Simulation summary

gaseous PbF2, name: lead difluoride | ωB97M-V//ωB97X-D3(BJ) | Pb 6p component of the MO hosting the attached electron after geometry relaxation of the anion: 91 % | F 2p component of the MO hosting the attached electron after geometry relaxation of the anion: 6 % | r.m.s. radius of the attached electron's orbital in the geometry-optimised anion: 2.2 angstrom
gaseous PbH, name: lead monohydride | ωB97M-V//ωB97X-D3(BJ) | Pb 6p component of the MO hosting the attached electron after geometry relaxation of the anion: 100 % | r.m.s. radius of the attached electron's orbital in the geometry-optimised anion: 2.2 angstrom